| formula | symmetry | system | lab value | theory | remark | result |
|---|---|---|---|---|---|---|
| LiAsO₂ | P4mm, no. 99 | - | - | rev-vdW-DF2 | - | ρ 3.874 g/cm3; mean nearest-neighbour distance 1.927 Å; a-axis lattice constant 3.648 Å; c 3.668 Å; mean As-site bond distance (CN = 4) 1.981 Å |
| EuBa₂Si₆ | P-3m1, no. 164 | - | - | GGA-PBEsol | - | ρ 4.784 g/cm3; mean nearest-neighbour distance 2.655 Å; a-axis lattice constant 4.032 Å; c 14.67 Å; mean Eu-site bond distance (CN = 6) 3.022 Å |
| rutile NbO₂ | - | - | density = 5.9 g/cm³ (rutile type), a = 4.82, c = 2.98 Å (C4 (rutile type)) | GGA-PBEsol | - | ρ 5.941 g/cm3; mean nearest-neighbour distance 2.010 Å; a-axis lattice constant 4.921 Å; c 2.883 Å; mean Nb-site bond distance (CN = 6) 2.043 Å |
| ZnSn₂S₂Se | P3m1, no. 156 | - | - | GGA-PBE | - | ρ 3.893 g/cm3; mean nearest-neighbour distance 2.559 Å; a-axis lattice constant 3.879 Å; c 14.60 Å; mean Sn-site bond distance (CN = 4) 2.995 Å |
| B8 AlAs | - | - | AlAs (zincblende, F-43m): density = 3.76 g/cm³ | GGA-PBEsol | - | ρ 4.679 g/cm3; mean nearest-neighbour distance 2.625 Å; a-axis lattice constant 3.739 Å; c 5.975 Å; shortest Al nearest-neighbor distance 2.625 Å |
| Zn₂MgO₃ | Cm, no. 8 | Cm atomic arrangement with 39% mixed pairs | - | GGA-PBEsol | - | ρ 4.748 g/cm3; mean nearest-neighbour distance 1.968 Å; a-axis lattice constant 11.82 Å; unit-cell edge length b 3.258 Å; c 7.610 Å; β (conventional cell) 104.2 degrees |
| SbB₃N₄ | P-6m2, no. 187 | - | - | rev-vdW-DF2 | - | ρ 3.854 g/cm3; mean nearest-neighbour distance 1.737 Å; a-axis lattice constant 3.007 Å; c 11.57 Å; mean Sb-site bond distance (CN = 3) 1.736 Å |
| Co₇Hf₄Ge₆ | Im-3m, no. 229 | (110)-plane biaxial strain: -2.4% | - | GGA-PBEsol | - | ρ 11.53 g/cm3; mean nearest-neighbour distance 2.436 Å; smallest first-neighbour distance of cobalt 2.348 Å; maximum first-shell bond length around cobalt 2.445 Å; perpendicular strain ε⊥ along the (110) normal 1.662 % |
| fcc Fe | Fm-3m, no. 225 | - | density = 7.65 g/cm³ (γ, fcc, high-temperature phase), a = 3.656 Å (γ, fcc, high-temperature phase, above 908 C) | GGA-PBE | not the ground state | ρ 8.678 g/cm3; mean nearest-neighbour distance 2.472 Å; a-axis lattice constant 3.497 Å; mean Fe-site bond distance (CN = 12) 2.472 Å |
| cubic Laves phase Ru₂Th | - | (001)-plane biaxial strain: +1% | - | r²SCAN | - | ρ 12.95 g/cm3; mean nearest-neighbour distance 2.832 Å; smallest first-neighbour distance of thorium 3.122 Å; maximum first-shell bond length around thorium 3.307 Å; perpendicular strain ε⊥ along the (001) normal -1.877 % |
| Sn₅C₄Ge | R3m, no. 160 | - | - | rev-vdW-DF2 | - | ρ 6.452 g/cm3; mean nearest-neighbour distance 2.246 Å; a-axis lattice constant 3.669 Å; c 47.30 Å; avg. 1NN shell distance (Sn site) 2.225 Å |
| Sn₄In₂NiPd | P-3m1, no. 164 | - | - | GGA-PBEsol | - | ρ 7.976 g/cm3; mean nearest-neighbour distance 2.688 Å; a-axis lattice constant 4.414 Å; c 10.73 Å; mean In-site bond distance (CN = 8) 2.969 Å |
| Ti₃C₂Sn MAX phase | P6₃/mmc, no. 194 | - | density = 5.95 g/cm³ (theoretical density from lattice parameters), a = 3.13, c = 18.65 Å (MAX phase) | r²SCAN | - | ρ 5.958 g/cm3; mean nearest-neighbour distance 2.261 Å; a-axis lattice constant 3.140 Å; c 18.69 Å; mean Sn-site bond distance (CN = 12) 3.050 Å |
| hexagonal SnPt | - | - | density = 13.18 g/cm³ (niggliite, nickeline group), a = 4.104, c = 5.436 Å (NiAs type, 298 K) | GGA-PBEsol | - | ρ 13.01 g/cm3; mean nearest-neighbour distance 2.731 Å; a-axis lattice constant 4.124 Å; c 5.441 Å; mean Sn-site bond distance (CN = 6) 2.742 Å |
| Sn₃As₂ | Pn-3m, no. 224 | - | - | GGA-PBEsol | - | ρ 5.637 g/cm3; mean nearest-neighbour distance 2.893 Å; a-axis lattice constant 6.680 Å; mean Sn-site bond distance (CN = 4) 2.893 Å |
| Pb₄STe₃ | Pm, no. 6 | - | - | GGA-PBEsol | - | ρ 8.171 g/cm3; mean nearest-neighbour distance 3.050 Å; a-axis lattice constant 7.746 Å; unit-cell edge length b 4.461 Å; c 7.759 Å; β (conventional cell) 109.5 degrees |